Crystal; Space group; Case; Functional; Result
RbGaSbH; P3m1, trigonal; temperature: 300, bands: hse06, carriers: electrons, doping: 19; AMSET (r2SCAN's bands fitted to HSE06's, with spin-orbit coupling); "n-type Seebeck coefficient S (10¹⁹ cm⁻³, 300 K, AMSET) -92 μV/K; maximum n-type power factor at 300 K (AMSET) 7.9 μW/(cm K²); peak n-type ZT at 300 K with an assumed lattice thermal conductivity 0.20"
KSrPd3Au; R3m, rhombohedral; -; DFT (r2SCAN); "energy above the lowest-energy combination of other phases -8 meV per atom; DOS at E_F 0.28 per eV per atom"
NaVMoO6; Cm, monoclinic; -; DFT (r2SCAN); V/N 13 Å^3/atom
LuPaO4; I41/amd, tetragonal; -; DFT (r2SCAN); static ε_r 22
KPdH2; Cmcm; -; DFT (r2SCAN); "density 3.41 g/cm3; energy above the lowest-energy combination of other phases 289 meV per atom; cohesive energy E_c 2.43 eV per atom; DOS at E_F 0.20 per eV per atom"
CsTa2HO5; I41md, tetragonal; -; DFT (r2SCAN); net spin moment 0.0 μB per atom
YCoC2; Amm2, orthorhombic; -; phonons alone in PBEsol, at 300 K; electron MFP at 300 K 5.7 nm
ordered Sr0.5Ca0.5Au; Fm-3m, cubic; wavelength: 633, thickness: 10; DFT (PBEsol); "minimum plasma energy over polarizations 6.11 eV; ω_p,mid/ω_p,max (principal values) 1; reflectivity at 633 nm 46 %; plasmonic quality factor −ε_1/ε_2 at 633 nm 0.53; L* 65; a* value 16"
Tl2SnP2S6; P-3, trigonal; -; rev-vdW-DF2; density 4.82 g/cm3
ZnGaBS4; I-4, tetragonal; temperature: 300, doping: 19; a relaxation time of 10 fs in r2SCAN; "power factor S²σ at optimal electron doping at 300 K for a relaxation time of 10 fs 6.1 μW/(cm K²); p-type power factor maximised over carrier concentration at 300 K for a 10 fs scattering time 26.4 μW/(cm K²)"
Ga2S3; Cmc21, orthorhombic; -; r2SCAN+rVV10; net spin moment 0.0 μB per atom
K2CuP; Cmcm; -; HSE06 with spin-orbit coupling; "HSE06 direct–fundamental gap difference including SOC 0.11 eV; spin–orbit lowering of the HSE06 gap E_g 0.00 eV"
SrMgAsF; P4/nmm, tetragonal; -; DFT (r2SCAN); formation energy -2.3 eV per atom
K2Zn6O7; C2/m; -; DFT (r2SCAN); computed electronic band gap 1.6 eV
Ni3Si7P10; C2, monoclinic; -; DFT (r2SCAN); energy above the lowest-energy combination of other phases 6 meV per atom
ScZr3S6; C2/m, monoclinic; -; r2SCAN, from the optical spectrum; intraband plasma energy ħω_p 3.86 eV